First-principles data

Au3Sb2 [Ibam, orthorhombic] | r2SCAN meta-GGA | nearest neighbours (Au–Sb): 2.72 Å | nearest neighbours (Au–Au): 2.89 Å
In2SiF6 [P63mc, hexagonal] | r2SCAN meta-GGA | nearest neighbours (Si–F): 1.70 Å | nearest neighbours (In–F): 2.80 Å